The point defect Pt_i in ordered Hf0.5Zr0.5O2 (P21) (atomically ordered alloy) was studied in HSE06 (remark: the guest may have taken a host atom's site), where its nearest-neighbour Pt–Hf distance, charge state -2 equals 2.43 Å and its nearest-neighbour Pt–Hf distance, charge state -4 equals 2.40 Å.